Computed values

crystal; symmetry; system; method; remark; result
an intermediate of the gas-phase ligand exchange Ti(CH3)Cl3 + AlI3 → Ti(CH3)Cl2I + AlClI2; -; singlet, with both the old and the new bonds; ωB97X-D3(BJ); -; "Al-Cl distance (bond that the reaction forms) 2.21 Å; Al-Cl Mayer bond order (bond that the reaction forms) 0.78"
clean (0001) surface of ruthenium; -; "band of the C-O stretch of O bonded to C and Ru (the higher in wavenumber of 2 such; one mode per cell) at the reacting site before the step W(CO)5* → W(CO)4* + CO* (earlier: W(CO)6 dissociates at its bond to CO), simulation cell of 1.0 nm²"; GGA-PBEsol; -; mean length of the stretching bonds 1.236 Å
β-silicon carbide; -; Zn-for-Si substitution, 3C polytype, q = +1, S = 3/2, ~Td; r²SCAN on HSE06 geometries; "such values missed their lab check; not corrected for spin contamination; values under 150 MHz may be the supercell's"; "zero-field splitting D (spin-spin part only) 0.00 MHz; size of the zero-field splitting E (spin-spin part only) 0.00 MHz"
SiH3(NiPr2)(ads) on clean Pd(111); -; coverage 0.95 per nm², reacted: split into SiC6H14N (on Pd) and 3 × H (on Pd), 3 Si-H bonds opened; vdW-DF2; "the same calculation in r2SCAN+rVV10 missed its lab check; other products may be lower"; reactive adsorption energy from the gas (negative if exothermic) -2.61 eV
antipolar Pbca-ZrO2 with 3.12% of the host cations replaced by strontium and 3.12% by tungsten; -; σ = 0, single SQS configuration, Zr30SrWO64; r2SCAN meta-GGA; not checked against measurements; energy relative to the polar Pca21 phase -10.7 meV per formula unit
polar orthorhombic (Pca21) HfO2 with Ca on 6.25% of the cation sites and Ta on 12.5% of the cation sites; -; stress-free, one quasi-random Hf26Ta4Ca2O64 cell; DFT-LDA; not checked against measurements; mean optical permittivity 5.23
(Ba, Hf) co-substituted perovskite SrTiO3 (6 Ba on Sr sites and 6 Hf on Ti sites per 8 formula units); -; SG Cm, 1 SQS, stress = 0, pseudocubic a ≤ b ≤ c; r²SCAN+rVV10; not checked against measurements; "lattice constant a 4.099 Å; lattice constant b 4.099 Å; lattice constant c 4.127 Å; volume per formula unit 69.34 Å³; mean bond angle at the anions that join octahedra 171.8 degrees"
melt-quenched amorphous InGaZnO4 (quench rate 3 K/ps); -; "H atom (neighbours Ga at 1.68 Å (which has 2 O), In at 1.94 Å (5 O); nearest O at 2.69 and 2.74 Å) at an O vacancy holding one H (charge 0; as H on metal; the missing O was bonded to 2 In and 1 Ga; nearest metals Ga at 1.7 Å, In at 2.0 Å, In at 2.4 Å, Ga at 3.3 Å and Zn at 3.4 Å)"; HSE06 on r²SCAN geometries; "a learned potential made the glass; it may ionize in a larger cell; this form is never the stable one in HSE06"; net s spin on the atom (in its PAW sphere) 0.011 electrons
dangling bond of O3≡Si• type near the Si(001)/SiO2 interface; -; 3.1 Å into the amorphous SiO2 from interface 1, total charge 0, reaction: Si• + HF → Si-F + H; HSE06 hybrid DFT; "one path at one site in one model; not checked against measurements"; forward barrier 0.94 eV
bond-breaking step CH3CHCH2N(CH3)CH3* → CH3CHCH2* + N(CH3)2* on the Al/Cu-terminated (101) slab of θ-CuAl2; -; -; harmonic transition-state theory on RPBE//rev-vdW-DF2; -; "log10 of the forward rate constant in s⁻¹ (200 °C) 4.7; log10 of the forward rate constant in s⁻¹ (300 °C) 6.5; log10 of the forward rate constant in s⁻¹ (400 °C) 7.8; log10 of the backward rate constant in s⁻¹ (300 °C, per site at unit coverages) 2.2"
monoclinic hafnia; -; Lu-for-Hf substitution neighboring a Cu interstitial defect, most stable configuration of each charge state; HSE06 hybrid DFT; not checked against measurements; "change in formation energy at a hydrostatic volume change of -1.5% (charge 0) 212 meV; change in formation energy at a hydrostatic volume change of +1.5% (charge 0) -212 meV; change in formation energy at -2% biaxial strain in the (001) plane (charge 0) 396 meV; change in formation energy at +2% biaxial strain in the (001) plane (charge 0) -401 meV; change in formation energy at -1% strain under uniaxial stress along [100] (charge 0) 70 meV; change in formation energy at +1% strain under uniaxial stress along [100] (charge 0) -71 meV"
(101)-oriented alpha-cristobalite SiO2 with 4.9 Q3 Si-OH surface sites per nm²; -; band of the antisymmetric deformation of CH3 bonded to Si (6 modes per cell) at the reacting site before the step O-SiMe3* + Al2Me6 → O-Al2Me5* + SiMe4 (earlier: SiMe3(NMe2) binds at O-H and loses NMe2 as HNMe2), simulation cell of 1.6 nm²; GGA-PBEsol; not checked against measurements; infrared intensity (per cell, field normal to the surface) 13 km/mol
rutile GeO2; P42/mnm; Ru on Ge's site, charge 0, spin 1, about D2h symmetry, nucleus: O with 3 Ge at 1.87 to 1.92 Å, 3.46 Å from the atom with the most spin, mean of 4 alike; HSE06 hybrid DFT; -; "principal ¹⁷O hyperfine value (smallest in size) -0.82 MHz; principal ¹⁷O hyperfine value (middle in size) -1.19 MHz; principal ¹⁷O hyperfine value (largest in size) -2.00 MHz; core-polarization part of the isotropic ¹⁷O hyperfine coupling 0.09 MHz"
a single Mn adatom on Al(111) under 3% of biaxial compression; -; -; r²SCAN+rVV10; not checked against measurements; hopping diffusion barrier in the easiest direction 0.032 eV
SiH2Cl2(ads) → SiHCl2(ads) + H(ads) on CoSi2(111) (Si termination, Co precoverage 5.4 nm⁻²); -; A = 1.12 nm²; r²SCAN+rVV10//rev-vdW-DF2; "the same calculation in rev-vdW-DF2 missed its lab check on clean surfaces' barriers; may include the slab's own magnetism; it binds differently on the clean surface; the clean surface's value is doubtful"; energy of the transition state less that on the clean surface, both relative to the gas -2.34 eV
w-Al0.67Sc0.33N(0001) capacitor (Mo(110) electrodes, shorted, V = 0); -; 8 cation planes thick, ordered alloy with zigzag chains of the rarer cation, bcc Mo strained to fit the film, abrupt single-domain model, with Al in place of all the outermost cations at its top interface, polarized away from the top interface; r²SCAN+rVV10; not checked against measurements; "out-of-plane zero-field polarization of the structure in the film's middle (counted from the layered hexagonal structure) 110.0 μC/cm²; electric displacement field in the film's middle 111.3 μC/cm²; out-of-plane strain in the film's middle (relative to the bulk at the same in-plane lattice) 0.4 %; mean out-of-plane polar cation-anion offset in the bulk 0.50 Å"